Simulation summary

At the G₀W₀@r2SCAN (with r2SCAN's spin-orbit coupling added) level, TlNbI3Br2Cl (P1, #1) shows a theoretical minimum direct band gap (G0W0+SOC) of 1.66 eV and a lowest direct bandgap relative to the fundamental bandgap (one-shot GW with spin-orbit interaction) of 0.02 eV.